restructured a-HfO2 with F after substituting 2 F for each of 0.8 O atoms per nm², 1.20 nm² surface cell | r²SCAN+rVV10 (remark: one patch of a glass that a learned potential made) | mean Bader charge (added F bonded to 2 Hf, with at least one of those over 0.6 Å above it): -0.77 e | mean F-Hf bond length (added F bonded to 2 Hf, with at least one of those over 0.6 Å above it): 2.157 Å